DFT results

Compound  Symmetry  Method  Result
monoclinic CoSb2F8  C2/m, no. 12  r²SCAN+U+rVV10  Co spin moment magnitude (with SOC) 2.61 μB; net spin moment μS from a spin-orbit calculation 3.00 μB per formula unit
Sr2GdUO6  Fm-3m  r²SCAN+U  Gd spin moment magnitude (with SOC) 6.77 μB; U spin moment magnitude (with SOC) 0.82 μB; net spin moment μS from a spin-orbit calculation 7.92 μB per formula unit